Computed values

DFT (PBEsol) predicts that antiperovskite SnCa₃O (+2.25% shear strain between [001] and [110]) has a min. optical phonon freq. at Γ (imag. as negative) of 109.1 cm^-1.

DFT (PBEsol) gives Co2PdFe (P21/m) (-0.75% biaxial strain in the (001) plane) a maximum first-shell Fe–neighbour separation r_max of 2.642 Å and a perpendicular strain ε⊥ along the (001) normal of 1.275 %.

revTPSS gives LiAgSe (P4/nmm) (-2% biaxial strain in the (001) plane) a strain-induced change in total energy of 5.397 meV/atom and a mean in-plane stress σ∥ (positive = tensile) of -1.835 GPa.

PBE+D3 gives In2GaSb3 (I-4m2) an average volume per atom of 33.8 Å3/atom.

DFT (PBE) gives Nb₂S₅ (I4/mmm, #139) an E_form of -0.51 eV/atom.

GFN1-xTB (tight binding) predicts that NiCo₂RuSi₈ (R3m, #160) has an average volume per atom of 14.6 Å3/atom.

DFT (LDA) predicts that hcp cadmium (at 2 GPa) has a min. optical phonon freq. at Γ (imag. as negative) of 44.58 cm^-1.

HSE06@PBE predicts that Tl2Ga2SSe3 (P3m1) (remark: doubtful: the gap is so narrow that the bands may be crossed or inverted) has a calculated direct gap Eg,dir of 0.108 eV.

DFT (r2SCAN) gives TiNa₄P₂O₉ (Cmme, #67) (+2% uniaxial strain along [001], other dimensions held) a strain-induced change in total energy of 1.623 meV/atom and a uniaxial stress (+ tensile, − compressive) of 1.989 GPa.

SCAN predicts that PdMn (C2/m, #12) (at 3 GPa) has a mean density of states in a window of roughly ±0.4 eV centred on EF of 0.525 states/eV per atom and a largest atomic spin magnetic moment of 3.917 μ_B. As measured, PdMn (CuAuI type, P4/mmm) at ambient pressure has an ordered moment of 4.4 μB (for Mn, 298 K, neutron diffraction).

DFT (PBEsol) gives ReP₂ (P6₃/mmc, #194) an E_form of 0.16 eV/atom.

rigid-ion Morse (force field) gives SnTiSr₂O₆ (Fm3̄m, #225) (+3% uniaxial strain along [110]) a strain-induced change in total energy of 8.161 meV/atom and a uniaxial stress (+ tensile, − compressive) of 6.753 GPa.

DFT (LDA) gives Li3OCl (Pm-3m) an average volume per atom of 10.8 Å3/atom.

DFT (PBEsol) gives Zn₂MgO₃ (I4̄m2, #119) (-0.5% biaxial strain in the (100) plane) an average volume per atom of 11.8 Å3/atom.

HSEsol predicts that an isolated sheet of SnSSe (remark: doubtful) has an electron affinity (EA) of 5.74 eV.

DFT (PBE) gives VHfN₂ (P4/mmm, #123) (spins ferromagnetic) a calculated E_gap of 0.00 eV.

DFT (LDA) predicts that TaNb2N3 (C2/m) (at 7.5 GPa) has a mean density of states in a window of roughly ±0.4 eV centred on EF of 0.404 states/eV per atom.

PET-OMat-S (machine-learned potential) predicts that Ru₉MoNb₂ (P4/mmm, #123) (-1.5% biaxial strain in the (110) plane) has an average volume per atom of 14.4 Å3/atom.

PET-OMat-S (machine-learned potential) predicts that CoRu₃ (Imm2, #44) (+3% uniaxial strain along [010], other dimensions held) has a strain-induced change in total energy of 17.44 meV/atom and a uniaxial stress (+ tensile, − compressive) of 13.84 GPa.

SCAN predicts that an isolated sheet of SnZrS₂Se₂ (+1.5% biaxial strain in its plane) (remark: doubtful) has an ionisation energy of 6.29 eV.

DFT (PBEsol) gives Cu₂OSe (P3m1, #156) a mean density of states in a window of roughly ±0.4 eV centred on EF of 0.436 states/eV per atom.

MACE-MPA-0 (machine-learned potential) predicts that ordered Ge₀.₅Si₂.₅N₄ (Pm, #6) (+1.2% uniaxial strain along [001]) has an average volume per atom of 11.0 Å3/atom.

DFT (PBE) predicts that ordered Sn₀.₃₇₅Si₀.₁₂₅Ge₀.₅ (Amm2, #38) (+1.6% uniaxial strain along [001], other dimensions held) has an average distance from each atom to its closest neighbor of 2.580 Å, a shortest Sn–neighbor distance in the first coordination shell of 2.646 Å and a maximum first-shell Sn–neighbour separation r_max of 2.806 Å.

DFT (r2SCAN) predicts that SnGeHf₂O₈ (Cmm2, #35) (at 6 GPa) has a harmonic mean of the directional hole effective masses of 1.827 mₑ.